Computed values

Formula & System & Theory & Remark & Transition level above valence band of amorphous In3GaZn2O8 (0/-1) [eV] & Transition level above valence band of amorphous In3GaZn2O8 (-1/-2) [eV] \\
\hline
interstitial O atom in the vicinity of the a-HfO$_2$/a-In$_3$GaZn$_2$O$_8$ interface & 4.3 Å into the amorphous In3GaZn2O8 from interface 2, bonded to 1 In + 2 O at charge +2, bonded to 3 In + 1 Zn at charge -2 & TASK & one site in one model; a metastable level in HSE06; the glass itself may hold the carrier; includes a wider rearrangement of the stack; not converged with the cell's size; the same calculation in HSE06 missed its lab check & 0.64 & 0.11 \\